First-principles data

crystal  space group  case  functional  result
Pt2MnSe6  C2/m  two-dimensional structure, layer number N = 1  r2SCAN+rVV10  net magnetic moment μ 0.33 Bohr magnetons per atom
Al3NiTa2  P6_3/mmc  -  PBEsol  formation energy from the elements -0.47 eV/atom